Computed values

stumpflite (PtSb) | optB88-vdW | density of states within about 0.2 eV of the Fermi energy: 0.476 states/eV per atom | average Fermi velocity: 7.923 10⁵ m/s
WAlCN (P3m1, #156) | LAK | density of states within about 0.2 eV of the Fermi energy: 0.228 states/eV per atom | average Fermi velocity: 4.151 10⁵ m/s
rocksalt NiH | LDA | density of states within about 0.2 eV of the Fermi energy: 0.386 states/eV per atom | average Fermi velocity: 4.377 10⁵ m/s
ZrS (P$\bar{6}$m2, #187), lattice parameters set to TiS values | LDA | density of states within about 0.2 eV of the Fermi energy: 0.222 states/eV per atom | average Fermi velocity: 2.794 10⁵ m/s
Sr2CuO3 (Immm) | r²SCAN | density of states within about 0.2 eV of the Fermi energy: 0.116 states/eV per atom
AgPt (P4/mmm, #123), lattice parameters set to PtZn values | r²SCAN | density of states within about 0.2 eV of the Fermi energy: 0.675 states/eV per atom | average Fermi velocity: 5.225 10⁵ m/s | c$_{11}$: 340.7 GPa | c$_{12}$: 315.6 GPa | c$_{13}$: 350.9 GPa | c$_{33}$: 345.6 GPa
Al$_3$Sc (Pm$\bar{3}$m, #221), lattice parameters set to RhAl$_3$ values | PW91 | density of states within about 0.2 eV of the Fermi energy: 0.263 states/eV per atom | Voigt–Reuss–Hill shear modulus: 111.4 GPa | polycrystalline Young's modulus (Hill): 271.6 GPa | c$_{11}$: 291.5 GPa | c$_{12}$: 96.14 GPa | c$_{44}$: 121.6 GPa; vs experimental value: unstrained Al3Sc (L1_2, Pm-3m): shear modulus = 68 GPa (298 K), Young's modulus = 166 GPa (298 K)
ω-Ti | LDA (remark: doubtful: the average over energy may be far from the value at the Fermi level itself, and can even change the other way) | density of states within about 0.2 eV of the Fermi energy: 0.974 states/eV per atom